First-principles data

Compound, Space group, Theory, Plasma frequency [eV], Rms Fermi velocity [×10⁵ m/s], Resistivity times mean free path [×10⁻¹⁶ Ω m²], Lowest plasma frequency [eV], Highest plasma frequency [eV], Resistivity times mean free path along best axis [×10⁻¹⁶ Ω m²]
SnGaKTe3, Cmcm, r²SCAN+rVV10, 1.23, 5.94, 206, 0.44, 1.88, 95.0
Sr3Sn2, P4/mbm, r²SCAN, 1.90, 2.93, 48.3, 1.11, 2.90, 25.3